Al(C2H5)(acac) adsorbed on Al/Cu-terminated θ-CuAl2(101), acac: acetylacetonate by r2SCAN+rVV10//rev-vdW-DF2 (remark: the same calculation in rev-vdW-DF2 missed its lab check) → formation energy ΔE_f with respect to solid aluminum and gaseous CH4, H2O and H2 4.15 eV
GaN(0001), with three Cl for every four top Ga atoms, one impact of a neutral 5 eV H atom, incident along the normal, aimed at a point 0.1 Å from the highest Ga atom, on a line that passes 1.78 Å from Cl 1.8 Å above the top and 1.85 Å from Cl 1.8 Å above the top, slab at 0 K, depths below the host's highest atom, negative above it by r2SCAN molecular dynamics (remark: one trajectory, not a mean) → E_k(projectile) at t = 0.3 fs 5.03 eV, E_k(projectile) at t = 2.3 fs 4.98 eV, E_k(projectile) at t = 4.4 fs 4.74 eV, E_k(projectile) at t = 6.5 fs 4.32 eV, E_k(projectile) at t = 8.7 fs 4.64 eV, E_k(projectile) at t = 11.4 fs 0.22 eV
platinum silicide (PtSi) [Pnma, no. 62], chlorine in an interstitial position, having pushed one Pt off its site by r2SCAN + defect scattering theory (remark: not checked against measurements; the crystal distorts easily, so it may depend on the cell; less reliable, as a host atom has left its site; may depend on the cell's size) → Tr(Δρ_0)/(3c) (c → 0) 67.5 μΩ cm per at.%
amorphous mixed oxide of indium, gallium and zinc in the atomic proportions 1:1:2, O atom (bonded to 1 In and 3 Zn; 2.93 Å from the defect) at an O vacancy (charge +2; the missing O was bonded to 4 Zn; nearest metals Zn at 1.9 Å, Zn at 2.2 Å, Zn at 2.4 Å, Zn at 2.7 Å and Zn at 2.9 Å) by LAK on r2SCAN geometries (remark: such values missed their lab check; a learned potential made the glass) → ¹⁷O quadrupolar coupling constant C_Q 1.86 MHz
AlN, layered hexagonal, buckling suppressed by constraint, cation-site dopants Mg (16.7%) and Ge (16.7%), stress-free, one quasi-random Al32Mg8Ge8N48 cell by r2SCAN+rVV10 → mean Bader charge on Al atoms 2.52 e, mean Bader charge on Mg atoms 1.71 e, mean Bader charge on Ge atoms 2.13 e, mean Bader charge on N atoms -2.32 e
amorphous ternary oxide containing indium and zinc in a mole ratio of 1 to 2, O atom (neighbours Zn at 1.99 Å (which has 4 O), Zn at 2.09 Å (4 O), In at 2.10 Å (5 O), In at 2.25 Å (6 O); 1.68 Å from the defect) at an O vacancy (charge +2; the missing O was bonded to 2 In and 2 Zn; nearest metals Zn at 1.9 Å, In at 1.9 Å, Zn at 2.0 Å, In at 2.5 Å and Zn at 3.0 Å) by r2SCAN with half a core hole (remark: such values missed their lab check; a learned potential made the glass) → chemical shift of the O K absorption edge onset vs. the same atom with the defect absent -0.73 eV, ΔE_centroid (O K-edge XAS, relative to the same atom without the defect) -0.31 eV
subsurface interstitial S under the Al/Ru-terminated RuAl(110) surface, 1.3 S atoms/nm², most stable site 2.15 to 4.3 Å deep by rev-vdW-DF2 (remark: metastable, as a structure with a displaced host atom lies lower) → frozen-host frequency of the lowest-lying of the three vibrational modes of the sulfur atom 397 cm-1, ν_mid(S) (middle of 3 modes, fixed host) 414 cm-1, highest of the three vibrational frequencies of S (host atoms fixed) 471 cm-1
CdTe (space group F-43m) doped with 2.3×10²⁰ cm⁻³ In occupying 1.56% of the Cd sublattice, periodic array of neutral dopants, at the undoped r2SCAN+rVV10 lattice, no spin-orbit coupling by r2SCAN (remark: the same calculation in HSE06 missed its lab check) → calculated change in E_g on adding as many electrons to the undoped host in jellium -0.005 eV, optical band gap widening (undoped host, same electron concentration, jellium background) 0.846 eV, optical mass m_opt with the donors replaced by host atoms and jellium at the same free-electron count 0.275 m₀, unscreened ω_p of the jellium-compensated pristine host at equal electron concentration 1.06 eV
Ni-terminated δ-Ni2Si(100) with Zr substituted for one Ni atom 0.7 Å below the surface, axes b < a < c by BEEF-vdW on rescaled rev-vdW-DF2 geometries (remark: the same calculation in rev-vdW-DF2 missed its lab check on pure metals; reference state: a whole plane shifted sideways, so it may depend on the slab's size) → segregation energy relative to the equivalent site 3.8 Å below the surface (negative if this site is favored) -0.55 eV
amorphous mixed oxide of indium, gallium and zinc in the atomic proportions 4:1:1, O atom (bonded to 2 In and 1 Ga; 2.71 Å from the defect) at interstitial H (charge +1; as a hydroxyl; nearest metals Ga at 2.3 Å, Ga at 2.6 Å, In at 2.7 Å, Zn at 3.2 Å and In at 3.2 Å) by HSE06 on r2SCAN geometries (remark: such values missed their lab check; a learned potential made the glass) → ¹⁷O quadrupolar coupling constant C_Q 3.47 MHz
a-Ga2O3 containing one V_O, 180-atom sample no. 1 by DD-PBE0 + transition-state theory with r2SCAN prefactors (remark: a learned potential made the glass; not checked against measurements) → diffusion activation energy of the defect (charge state +2, 100–400 °C) 2.05 eV, log10 of the diffusion pre-exponential factor D_0 in cm²/s, charge state +2, 100 to 400 °C -0.5
SiH3CH3 adsorbed on Si-terminated MnP-type RhSi(011) (axes b < a < c) precovered with 4.4 PF3 per nm², 1.58 nm² cell by rev-vdW-DF2 → internal C-H bond length of the adsorbate 1.10 Å, internal C-Si bond length of the adsorbate 1.88 Å, d_max(Si-H) within the adsorbate 1.50 Å
c-indium oxide, silicon replacing indium next to the indium vacancy, charge -2, C1 symmetry, local vibrational mode: the highest of 4, mainly a stretch of O-Si by r2SCAN (remark: its lab check passed, but had no case like this) → vibrational frequency in the harmonic approximation 919 cm-1, ω_harm (defect ²⁸Si → ³⁰Si) 908 cm-1, harmonic wavenumber after ¹⁶O → ¹⁸O isotopic substitution of one oxygen atom 1.63 Å from the defect's silicon 890 cm-1
polar orthorhombic (Pca21) Hf0.25Zr0.75O2 with Si on 3.12% of the cation sites, stress-free, one quasi-random Zr24Hf7SiO64 cell by HSE06 → one third of the trace of the static dielectric tensor at fixed strain 24.8, long-axis (a) static dielectric constant, strain-clamped 20.4, clamped static relative permittivity along b 27.1, low-frequency dielectric constant along [001], the polar axis, at constant strain 26.9
clean (110) surface of GaAs, surface Ga atom (bonded to 2 As, and to 2 O of the adsorbate; 0.3 Å below the adsorbate-free surface's top heavy atom) beside intact adsorbed RuO4, coverage 0.74 per nm² by HSE06 ΔSCF on r2SCAN+rVV10 geometries (remark: its lab check passed, but had no case like this; partly dissociated, with a bond stretched by over 18%; a bond of the surface opens) → binding energy offset of the gallium 2p3/2 photoemission peak from the substrate's own peak 0.00 eV
P in-diffusion saddle point for the mixed Si–Ti termination of TiSi(210), axes b < c < a, 1.0 P atoms/nm², between its most stable site up to 2.15 Å deep and that 2.15 to 4.3 Å deep by rev-vdW-DF2 (remark: the saddle leads to a state with a displaced host atom) → maximum host-atom displacement 1.11 Å, host deformation energy 3.31 eV